Simulation summary

compound & system & functional & remark & result \\
\hline
C₂H₅* -> C₂H₄* + H* on PtSi(011) with Si termination, in the b < a < c setting & - & rev-vdW-DF2 & - & length of the breaking C-H bond in the transition state 1.97 Å; rigid-slab imaginary frequency at the first-order saddle point, given as a positive number 508 cm⁻¹; net Bader charge of the adsorbate at the transition state -0.74 e; zero-point energy correction to the forward activation energy -0.18 eV \\
amorphous InGaZnO4 of low density (5.24 g/cm³) & Zn atom (bonded to 4 O; 3.39 Å from the defect) at interstitial H (charge -1; as H on metal; nearest metals Ga at 1.6 Å, Ga at 1.8 Å, Ga at 2.6 Å, Zn at 2.7 Å and Zn at 3.4 Å) & HSE06 on r2SCAN geometries & such values missed their lab check; a learned potential made the glass; usually not the lowest form at this charge & ⁶⁷Zn NMR quadrupolar coupling parameter C_Q -9.5 MHz \\
gaseous TaOBr & name: bromooxotantalum & binary-encounter-Bethe (BEB) theory on Hartree-Fock orbitals with an ωB97M-V threshold & not checked against measurements; Hartree-Fock's electronic state may differ from DFT's; a ground state's spin is unsure & ionization rate constant Kiz for Maxwellian electrons at Te = 2 eV 4.4e-16 m³/s; ionization rate constant Kiz for Maxwellian electrons at Te = 3 eV 3e-15 m³/s; ionization rate constant Kiz for Maxwellian electrons at Te = 5 eV 1.7e-14 m³/s; ionization rate constant Kiz for Maxwellian electrons at Te = 10 eV 7.8e-14 m³/s \\
Be-substituted wurtzite Zn₀.₆₇Mg₀.₃₃O (16.7% cation-site substitution) & zero stress, single Zn₂₄Mg₁₆Be₈O₄₈ SQS, homogeneous polarization switching via the nonpolar h-BN-like phase & GGA-PBEsol & not checked against measurements & switching barrier Eb 104.4 meV per formula unit; energy of the switched state relative to the initial state, with the dopant sites unchanged -0.5 meV per formula unit; Psp (half the switching charge along c) 86.5 μC cm⁻² \\
SiMe2(NMe2)2 adsorbed on Mo(110), with half a layer of O in threefold hollows (2×1) & undissociated, 0.89 molecules/nm² & rev-vdW-DF2 & - & shortest N_ads–Mo_surf bond distance 2.37 Å \\
Br⁻ production by DEA to gas-phase SeO₂Br with SeO₂ as the neutral fragment & - & B2GP-PLYP-D3(BJ)//ωB97X-D3(BJ) & not checked against measurements & thermochemical threshold at 0 K -3.19 eV \\
the reaction Si2Cl6* → 2 SiCl3* on Co/Si-terminated CoSi(100) & - & harmonic transition-state theory on rev-vdW-DF2 & this method missed its lab check on barriers & log10(k1/s⁻¹), forward step, T = 200 °C 10.8; log10(k1/s⁻¹), forward step, T = 300 °C 11.2; log10(k1/s⁻¹), forward step, T = 400 °C 11.5; log10 of the reverse rate constant in s⁻¹ at 300 °C, per site at unit coverages 0.1; log10 γ at 300 °C, γ = reaction probability per gas-surface collision 0.0 \\
dissociation of Mo(CF₃)Cl₅ into Mo(CF₃)Cl₄ and Cl in the gas phase & - & PBE0-D3(BJ)//ωB97X-D3(BJ) & not checked against measurements & 0 K bond dissociation energy 1.45 eV \\